Computed values

compound & space group & theory & result \\
\hline
PtGeSi & F-43m & DFT-PBEsol & formation energy -0.06 eV/atom \\
In3LuC6N12 & R3 & DFT (r2SCAN) & mean electronic relative permittivity 3.769; long-wavelength refractive index (mean over directions) 1.941; birefringence (extraordinary less ordinary index) 0.566 \\
B4Al2N3P3 & C222 & DFT (r2SCAN) & density 3.050 g/cm³; mean distance to the nearest neighbour 1.797 Å; lattice constant a 4.366 Å; lattice constant b 13.51 Å; lattice constant c 4.284 Å; mean distance from the B site to its 4 nearest neighbours 1.828 Å \\
Ba2CaB2O6 & C2/m & DFT (r2SCAN) & static dielectric constant 11.8 \\